Computed values

Crystal, Case, Functional, Remark, ⁷¹Ga quadrupole coupling constant (C_Q) [MHz], EFG asymmetry parameter η
low-density non-crystalline InGaZnO4 (mass density 4.75 g/cm³), "Ga atom (bonded to 4 O; 3.93 Å from the defect) at an O vacancy holding one H (charge -1; as H on metal; the missing O was bonded to 1 Ga and 2 Zn; nearest metals Ga at 1.8 Å, Zn at 2.3 Å, Zn at 2.7 Å, In at 3.1 Å and Ga at 3.8 Å)", r2SCAN, "such values missed their lab check; a learned potential made the glass; metals trap two of the electrons, and in HSE06 such forms are almost never as stable as charge +1", -8.9, 0.85